Calculated properties

K incorporated on the Ba sublattice in orthorhombic Ba1 F4 Zn1 (Cmc21, no. 36) was studied in r²SCAN with HSE06 band edges (remark: further charges may be stable), where its no. of unpaired electrons for defect charge 0 equals 1 and its no. of unpaired electrons for defect charge -1 equals 0.00.